Simulation summary

[PBEsol+D3] monoclinic Ca2Sr2BaTe5 (space group C2/m): average volume per atom = 35 Å³/atom
[r2SCAN] orthorhombic ZnK2O2 (space group Ibam): unit-cell parameter a = 5.952 Å, b = 10.44 Å, length of lattice vector c = 5.373 Å, mass density = 3.494 g cm⁻³, mean nearest-neighbour distance = 2.261 Å [observed: density = 3.36 g/cm³ (orthorhombic)]
[PET-OMat-S (machine-learned potential)] Sn2Cd3Se2Te3 (space group R3m) (remark: without LO-TO splitting): top zone-centre optical mode = 139 cm-1
[r2SCAN] rhombohedral ZrYP2 (space group R-3m): ΔEf = -1.7 eV per atom
[PET-MAD-S 1.6 (machine-learned potential)] MgHgS2 (space group I-42d): elastic stiffness c44 = 24.93 GPa, Poisson's ratio (Hill) = 0.366, longitudinal acoustic velocity (polycrystalline average) = 3.995 km s⁻¹, polycrystalline transverse sound velocity = 1.839 km s⁻¹, Debye temperature ΘD from the average sound velocity = 212.9 K
[PBEsol] rhombohedral ordered Cd0.5Zn0.5S (space group R3m), ε_[0001] = -1.6%, uniaxial: lowest optical phonon frequency at Γ (imaginary shown as negative) = 50.66 cm-1
[AM05] Hg3Al3Sb3SO2 (space group Cm): theoretical electronic band gap = 0.5 eV
[PBEsol] rhombohedral Al2Y2Se (space group R-3m): isotropic shear modulus μ (Hill approximation) = 48.73 GPa, modulus of elasticity (Hill average) = 120.0 GPa, elastic stiffness c11 = 161.0 GPa, elastic stiffness c12 = 49.41 GPa, elastic stiffness c13 = 46.41 GPa, elastic stiffness c33 = 89.94 GPa